Computed values

r2SCAN run on NaZnAlF6 [P-31c, trigonal] finished: absolute value of the nuclear quadrupole coupling constant of zinc = 7.94 MHz, highest-frequency Zn NQR line = 2.38 MHz, aluminum electric field gradient (Vzz) = 0.29 ×10²¹ V/m², asymmetry parameter η of the Al EFG tensor = 0.00, absolute value of the nuclear quadrupole coupling constant of aluminum = 1.02 MHz, highest-frequency Al NQR line = 0.305 MHz
r2SCAN+rVV10 run on MgIrCl6 [C2, monoclinic], 193Ir Mössbauer resonance finished: Ir isomer shift relative to Ir metal = -1.18 mm/s
r2SCAN shifted to the HSE06 gap run on Cs2Pb(TeO3)2 [R-3m] finished: ordinary index no at 589 nm (E ⊥ c) = 2.01, RI at 589 nm (along c) = 1.87
HSE06 run on Pd5Pt [C2/m, monoclinic] finished: calculated band-gap energy = 0.00 eV
r2SCAN+rVV10 run on Sr2RhIrGe2 [Ibam], 193Ir Mössbauer spectrum finished: Ir isomer shift relative to Ir metal = -0.38 mm/s
r2SCAN run on Pd3Zn [Pmmn, orthorhombic] finished: average imaginary part of the interband relative permittivity (800–2500 nm) = 43
r2SCAN run on LaCuAl6 [P4/mmm, tetragonal] finished: distance between nearest aluminum atoms = 2.51 Å, minimum copper–aluminum bond distance d_min = 2.55 Å, minimum lanthanum–aluminum bond distance d_min = 3.31 Å
r2SCAN shifted to the HSE06 gap run on CsHg2F5 [Immm] finished: index of refraction for a-polarized light (589 nm) = 1.72, index of refraction for b-polarized light (589 nm) = 1.73, RI at 589 nm (along c) = 1.77
r2SCAN run on MgZr2TiC [P4/mmm, tetragonal] finished: relative change in magnetic moment per unit volumetric strain, (dM/M)/(dV/V) = 5.46, bulk modulus B = 126 GPa
r2SCAN run on La2Ni3CuAs4 [P-4m2, tetragonal] finished: formation energy from the elements = -0.90 eV atom⁻¹
r2SCAN run on FeCoPt2 [P4/mmm] finished: colour parameter L* = 83, a* = -1, CIE b* = -2, C* value in CIELAB color space = 2
r2SCAN+U run on BaNiFeF7 [Cc] finished: minimum iron–fluorine bond distance d_min = 1.88 Å, minimum nickel–fluorine bond distance d_min = 1.93 Å, minimum barium–fluorine bond distance d_min = 2.61 Å
r2SCAN run on CrCoH [Pmma] finished: PDOS(EF) of chromium 3d orbitals per eV per atom of Cr = 0.31, PDOS(EF) of cobalt 3d orbitals per eV per atom of Co = 0.53, PDOS(EF) of hydrogen 1s orbitals per eV per atom of H = 0.007
r2SCAN run on Mg3Pd2In4 [C2/m, monoclinic] finished: bare Drude plasma energy = 5.89 eV, minimum Drude plasma frequency over polarization directions = 4.77 eV, lowest plasmon frequency = 11.92 eV, LSPR quality factor −ε′/ε″ (λ = 633 nm) = 0.73, total solar absorptance of an opaque surface = 26 %, luminous transmittance T_lum for a 10 nm thin film = 21 %
r2SCAN run on CuScW2O8 [P-1] finished: ΔE(VB1–VB2) = 0.66 eV
r2SCAN run on Mg8Rh2Au [C2/m, monoclinic] finished: bandwidth of hyperbolic dispersion = 0.00 eV, average imaginary part of the interband relative permittivity (800–2500 nm) = 40
r2SCAN run on VPtGa [P21/m, monoclinic] finished: 4p-projected electron count per Ga site in the occupied bands = 2.3, centre of gravity of the occupied Ga 4p states with respect to the Fermi energy = -3.93 eV
r2SCAN run on SnRuSe [P21/c] finished: average volume of tin atoms by Bader partitioning = 21.5 Å3, average volume of ruthenium atoms by Bader partitioning = 17.8 Å3, average volume of selenium atoms by Bader partitioning = 21.6 Å3
r2SCAN+rVV10 run on BeAsBr [Cmcm, orthorhombic] finished: minimum beryllium–bromine bond distance d_min = 2.23 Å, minimum beryllium–arsenic bond distance d_min = 2.25 Å
r2SCAN+rVV10 run on C4H21NO6 [P21/m, monoclinic] finished: 2p-projected electron count per N site in the occupied bands = 3.7, nitrogen 2p band centre (filled states only, valence band top at zero) = -3.83 eV
r2SCAN + SOC run on Fe2HfSn [Fm-3m] finished: MAE per unit volume = 3.65 MJ/m³, MAE = 0.71 meV per magnetic atom
r2SCAN+rVV10 run on Rb2AsCl3F2 [P-1, triclinic] finished: average Rb Bader charge = 0.88 e, average As Bader charge = 1.75 e, average Cl Bader charge = -0.68 e, average F Bader charge = -0.73 e
r2SCAN run on Sr4Cu3Si [Pmm2, orthorhombic] finished: net magnetization = 0.018 T, spin polarization P at the Fermi energy = -10 %
r2SCAN+rVV10 run on BaCaIn2Cl6 [R3, rhombohedral] finished: energy above hull (E_hull) = 85 meV atom⁻¹, cohesive energy = 3.83 eV atom⁻¹, volumetric mass density = 3.35 g/cm^3
r2SCAN+rVV10 run on CsAuP2S7 [C2/c, monoclinic] finished: sulfur 3p band centre (filled states only, valence band top at zero) = -2.28 eV
r2SCAN+U+rVV10 run on Na2SrVCl6 [R3, rhombohedral] finished: average volume per atom = 25.0 A^3/atom
r2SCAN run on Sr2Pd6SiB [R-3m] finished: PDOS(EF) of strontium 4d orbitals per eV per atom of Sr = 0.24, PDOS(EF) of palladium 4d orbitals per eV per atom of Pd = 0.19, PDOS(EF) of silicon 3p orbitals per eV per atom of Si = 0.57, PDOS(EF) of boron 2p orbitals per eV per atom of B = 0.61
r2SCAN+U run on MnIrAsO6 [P-31c, trigonal] finished: bulk resistivity times mean free path along the axis where the product is largest = 217 ×10⁻¹⁶ Ω m², current spin polarisation P = 100 %
r2SCAN+rVV10 run on K4(CO3)2·3H2O [C2/c] finished: 3p-projected electron count per K site in the occupied bands = 6.0, potassium 3p band centre (filled states only, valence band top at zero) = -11.92 eV, 1s-projected electron count per H site in the occupied bands = 0.4, hydrogen 1s band centre (filled states only, valence band top at zero) = -7.41 eV, 2p-projected electron count per C site in the occupied bands = 1.4, carbon 2p band centre (filled states only, valence band top at zero) = -5.70 eV
r2SCAN run on HfRh6Sb [P4/mmm] finished: average volume of hafnium atoms by Bader partitioning = 11.6 Å3, average volume of rhodium atoms by Bader partitioning = 15.6 Å3, average volume of antimony atoms by Bader partitioning = 15.3 Å3
r2SCAN+rVV10 run on KIn4I5 [I4/m] finished: effective mass of electrons in the (001) plane = 0.44 m₀, electron effective mass along c = 0.28 m₀
r2SCAN run on Cs2LaCu3F12 [R-3m] finished: PDOS(EF) of lanthanum 5d orbitals per eV per atom of La = 0.00, PDOS(EF) of lanthanum 4f orbitals per eV per atom of La = 0.00, PDOS(EF) of copper 3d orbitals per eV per atom of Cu = 0.16, PDOS(EF) of fluorine 2p orbitals per eV per atom of F = 0.014